Relaxed structures from a DFT study of a free-standing 1.76 nm thick (100) film of Nb3Al (Pm-3n); 13 atomic layers, both faces Al/Nb-terminated

They can include metastable forms, forms that only their symmetry keeps from distorting, and reference structures, such as a clean host or a free molecule. Many lattices were held, and may come from another functional.

A film (7 Al and 20 Nb atoms), relaxed in PBEsol:
27
Lattice="5.2049 0 0 0 5.2049 0 0 0 30.6" pbc="T T F"
Al 0.049 5.199 7.652
Nb 2.644 1.315 7.808
Nb 2.643 3.881 7.806
Nb 0.022 2.597 8.8
Nb 3.904 0.005 10.123
Nb 1.323 5.196 10.18
Al 2.61 2.602 10.253
Nb 0.003 2.61 11.465
Al 5.202 0.004 12.735
Nb 2.544 1.296 12.755
Nb 2.655 3.919 12.76
Nb 0.004 2.6 13.986
Nb 3.873 0.067 15.286
Al 2.589 2.615 15.304
Nb 1.306 5.164 15.323
Nb 5.175 2.632 16.623
Nb 2.522 1.309 17.848
Al 5.179 0.021 17.874
Nb 2.633 3.932 17.856
Nb 5.186 2.616 19.143
Nb 3.869 0.026 20.444
Al 2.58 2.621 20.356
Nb 1.287 0.011 20.473
Nb 5.176 2.623 21.81
Nb 2.566 1.338 22.801
Nb 2.565 3.903 22.803
Al 5.164 0.02 22.957

A film (7 Al and 20 Nb atoms), relaxed in PBEsol:
27
Lattice="5.2049 0 0 0 5.2049 0 0 0 30.6" pbc="T T F"
Al 0 0 7.653
Nb 2.602 1.32 7.81
Nb 2.602 3.885 7.81
Nb 0 2.602 8.802
Nb 1.312 0 10.151
Nb 3.893 0 10.151
Al 2.602 2.602 10.256
Nb 0 2.602 11.467
Al 0 0 12.732
Nb 2.602 1.285 12.758
Nb 2.602 3.92 12.758
Nb 0 2.602 13.983
Nb 1.327 0 15.3
Nb 3.878 0 15.3
Al 2.602 2.602 15.3
Nb 0 2.602 16.617
Nb 2.602 1.285 17.842
Nb 2.602 3.92 17.842
Al 0 0 17.868
Nb 0 2.602 19.133
Al 2.602 2.602 20.344
Nb 1.312 0 20.449
Nb 3.893 0 20.449
Nb 0 2.602 21.798
Nb 2.602 1.32 22.79
Nb 2.602 3.885 22.79
Al 0 0 22.947

A film (7 Al and 20 Nb atoms), relaxed in r2SCAN:
27
Lattice="5.2049 0 0 0 5.2049 0 0 0 30.6" pbc="T T F"
Al 0.056 0.004 7.558
Nb 2.648 1.329 7.683
Nb 2.65 3.874 7.675
Nb 0.029 2.608 8.698
Nb 3.913 0.011 10.047
Nb 1.318 5.189 10.118
Al 2.611 2.602 10.168
Nb 0 2.594 11.419
Al 0.002 0.005 12.699
Nb 2.548 1.304 12.723
Nb 2.662 3.91 12.708
Nb 0.013 2.627 13.972
Nb 3.884 0.071 15.267
Al 2.592 2.613 15.305
Nb 1.301 5.155 15.342
Nb 5.171 2.599 16.636
Al 5.183 0.015 17.91
Nb 2.522 1.314 17.901
Nb 2.638 3.921 17.887
Nb 5.189 2.629 19.19
Al 2.579 2.622 20.441
Nb 3.873 0.035 20.496
Nb 1.277 0.008 20.556
Nb 5.166 2.617 21.911
Nb 2.548 1.35 22.934
Nb 2.551 3.894 22.927
Al 5.144 0.016 23.051
